Computed values

According to HSE06, NaBaBi (space group Pnma) has a theoretical VBM–CBM gap of 1.1 eV.